Computed values

1. Mg₂SSe [P4̄m2]: DFT (PBE) bulk elastic modulus 50 GPa